At the r2SCAN+rVV10 level, an antiparallel SnSe2 homobilayer with the stacking sequence AbC AcB (stacking listed bottom to top, anions in uppercase, symmetric dual-gate doping, electronic temperature 300 K, fixed atomic positions, step = top minus bottom vacuum potential, both extrapolated to the midplane between the outermost atoms) (remark: this method missed its lab check) shows a potential step at a hole density of 3×10¹³ cm⁻² of 2.3 mV, a potential step at a hole density of 1×10¹³ cm⁻² of 8.0 mV, a potential step at a hole density of 0.3×10¹³ cm⁻² of 13.1 mV, a step in electrostatic potential with no mobile charge carriers of 16.8 mV, an electrostatic potential difference across the stack at an electron concentration of 0.3×10¹³ cm⁻² of 10.6 mV and an electrostatic potential difference across the stack at an electron concentration of 1×10¹³ cm⁻² of -0.7 mV.